{"compound": "amorphous HfO2 with 6.7 OH per nm²", "system": "HfCl4 adsorbed on a full inhibitor layer of FC6H4NH2 (bound by FC6H4NH2 + OH* → C6H5NF* + H2O; 3.3 per nm²), 1.19 nm² cell, gas at 10 Pa", "method": "transition-state theory on rev-vdW-DF2//r2SCAN+rVV10", "remark": "not checked against measurements; it binds more strongly between the inhibitors; one patch of a glass that a learned potential made; rates may be too high at low temperature; with estimated vibrations", "log10 θ_mol,eq (fractional, non-reactive) at 250 °C": -8.6}